Formula  Symmetry  System  Functional  Remark  Result
NiAgCu₆  Pmm2  (010) in-plane biaxial strain of +2%, no out-of-plane cell relaxation  EAM (force field)  -  E_strained − E_unstrained 7.918 meV per atom; ⟨σ∥⟩ (tension positive) 4.690 GPa
Kr  Fm-3m  +1% biaxial strain in the (111) plane  MACE-MPA-0+D3(BJ) (machine-learned potential)  -  E_strained − E_unstrained 0.139 meV per atom; ⟨σ∥⟩ (tension positive) 0.040 GPa
KSbF₆ (potassium hexafluoroantimonate(V))  Fm3̄m  +1.5% strain along [001], no Poisson relaxation  DFT-LDA  -  E_strained − E_unstrained 0.256 meV per atom; uniaxial tensile stress (negative in compression) 0.795 GPa
MoIrNi  P21/m  -0.5% biaxial strain in the (001) plane  SevenNet-l3i5 (machine-learned potential)  doubtful: it relaxed to a cell whose proportions differ from the given one's by over 8%  E_strained − E_unstrained 0.287 meV per atom; ⟨σ∥⟩ (tension positive) -0.734 GPa
C₄H₆Cl₁₀Ge₄  P1̄  uniaxial strain ∥ [010]: +0.5%  r2SCAN+D3(BJ)-ATM  -  E_strained − E_unstrained 0.007 meV per atom; uniaxial tensile stress (negative in compression) 0.015 GPa
Pb4S3Te  C2/m  +1.5% uniaxial strain along [100], other dimensions held  DFT (PBEsol)  -  E_strained − E_unstrained 1.491 meV per atom; uniaxial tensile stress (negative in compression) 1.210 GPa
UFe₂Si₂  I4/mmm  (001) in-plane biaxial strain of +2.25%, no out-of-plane cell relaxation  DFT-LDA  doubtful  E_strained − E_unstrained 21.25 meV per atom; ⟨σ∥⟩ (tension positive) 10.54 GPa
rhombohedral antimony  R3̄m  strained +1.5% in shear between [112̄0] and [0001]  r2SCAN+D3(BJ)  -  E_strained − E_unstrained 0.699 meV per atom; shear stress component 0.517 GPa
δ-Al3Ni2  P-3m1  +3% shear strain between [1-100] and [11-20]  MACE-MPA-0 (machine-learned potential)  -  E_strained − E_unstrained 3.124 meV per atom; shear stress component 2.405 GPa
Ga2Al2BAs5  R3m  -2.4% uniaxial strain along [0001]  SevenNet-0 (machine-learned potential)  -  E_strained − E_unstrained 4.185 meV per atom; uniaxial tensile stress (negative in compression) -2.600 GPa
tetragonal tungstic oxide  P4/ncc  uniaxial strain ∥ [001]: +1.5%  PET-OMAD-S (machine-learned potential)  -  E_strained − E_unstrained 1.480 meV per atom; uniaxial tensile stress (negative in compression) 2.177 GPa
Y4CNS2  P2/m  +0.8% biaxial strain in the (001) plane  PET-MAD-S 1.6 (machine-learned potential)  -  E_strained − E_unstrained 1.621 meV per atom; ⟨σ∥⟩ (tension positive) 1.746 GPa